First-principles data

At the PBEsol on r2SCAN geometries level, Rh substituting for Al in Al2Cu (I4/mcm) (remark: not checked against measurements) shows a solution energy (against bulk Rh and bulk Al) of -0.51 eV.
At the rev-vdW-DF2 on r2SCAN+rVV10 geometries level, one N2 molecule in amorphous SiO2 network (most stable site in a single supercell, center 3.22 Å from the nearest unperturbed host atom, shortest guest–host distance d(N–O) = 3.15 Å) (remark: not checked against measurements; a learned potential made the glass) shows a solution energy (from the free gas, negative if bound) of -0.28 eV.